First-principles data

a (110)-oriented antifluorite K<sub>2</sub>O surface (film 6.7 angstroms in thickness) was studied in DFT-PBEsol, where its electron affinity χ equals 1.51 eV. Within revPBE+D3(BJ), an isolated sheet of 6H-CdI<sub>2</sub> (P-3m1, trigonal) (thickness 1 layer) is found to have an electron affinity χ of 3.52 eV.